First-principles data

C38H40Cl6N6O2S2 in #2, at 2 GPa by PET-OMAD-S+D3(BJ) (machine-learned potential) (remark: without LO-TO splitting) → highest zone-center phonon 3082 cm-1
Ti2CaBaO6 in #25, with the lattice vectors of BaSrTi2O6 by PBEsol (remark: without LO-TO splitting) → highest zone-center phonon 784 cm-1
Ca2HfMoO6 in Fm-3m by SevenNet-0 (machine-learned potential) (remark: without LO-TO splitting) → highest zone-center phonon 856 cm-1
BaAs2O4 in #166 by rev-vdW-DF2 (remark: without LO-TO splitting) → highest zone-center phonon 796 cm-1
CuCo4Ta3 in #47 by MACE-MPA-0 (machine-learned potential) (remark: without LO-TO splitting) → highest zone-center phonon 236 cm-1
Rb5RhTeO2 in P4/mmm by PBEsol (remark: without LO-TO splitting) → highest zone-center phonon 680 cm-1
CH3Cl in P21/c, at 2 GPa by rVV10 (remark: without LO-TO splitting) → highest zone-center phonon 3116 cm-1
Y2IrCo in P4/mmm by PET-OMat-S (machine-learned potential) (remark: without LO-TO splitting) → highest zone-center phonon 191 cm-1